CdCl2-type CoCl2 in R-3m | PBE0 (remark: in its own antiferromagnetic order) | magnetic moment 0.00 μB per atom
CdCl2-type NiI2 in R-3m | MS2 (remark: in its own antiferromagnetic order) | magnetic moment 0.00 μB per atom
tetragonal U3Si | HSE06+D3 (remark: in its own antiferromagnetic order) | magnetic moment 0.00 μB per atom
Fe2CoGa in F-43m | rVV10 | magnetic moment 1.27 μB per atom; vs measured: Fe2CoGa (L2_1, Fm-3m): saturation moment per atom = 1.27 μB